Computed values

gaseous ReBr, name: rhenium monobromide by ωB97M-V//ωB97X-D3(BJ) (remark: a ground state's spin is unsure) -> Re 6s character of the vertically ionized orbital 39 %, Br 4p character of the vertically ionized orbital 30 %, Re 5d character of the vertically ionized orbital 17 %, proportion of the orbital vacated on vertical ionisation lying outside the occupied shells of the free atoms 12 %, RMS radius of the vertically ionized orbital 2.1 Å